First-principles data

1. La2Pt3Cd3 (space group Amm2, orthorhombic): PBEsol E_form -0.60 eV per atom
2. Mo2InGaO8 (space group Imm2, orthorhombic), under an applied pressure of 2.5 GPa: r²SCAN total magnetic moment per atom 0.17 μB/atom
3. In5PSb4 (space group Cmmm, orthorhombic): CHGNet 0.3.0 (machine-learned potential) V/N 27.9 Å³ per atom
4. Ni2AgCu3 (space group P4/mmm, tetragonal): PET-OMat-S (machine-learned potential) compression modulus 146 GPa